Calculated properties

We ran rSCAN on GaAlSe3 (R3c) (in the GaAlS3 lattice) and found that its calculated E_gap is 1.30 eV. We ran PET-OMAD-S (machine-learned potential) on Hf4In (Immm) and found that its cell volume per atom is 21.5 A^3/atom. When Ag3In2 (P-3m1) is calculated with DFT-r2SCAN, the ρ × λ parallel to the c axis is 15.47 10⁻¹⁶ Ω m². When PtBiTe (Pmn21) (on the lattice of PtSbTe) is calculated with DFT-PBEsol, the min. optical phonon freq. at Γ (imag. as negative) is 50.82 cm⁻¹. We ran PET-OMAD-S (machine-learned potential) on BaTeSe2 (P4mm) and found that its bulk modulus B_0 is 37 GPa. When VTa2 (P-3m1) is calculated with LAK, the cell volume per atom is 17.5 A^3/atom. When IrRhZnAl (F-43m) ((110) biaxial strain, ε = -0.8%) is calculated with optB88-vdW, the calculated E_gap is 0.00 eV. When InGaAlSb3 (Cc) is calculated with SCAN0, the calculated E_gap is 1.70 eV.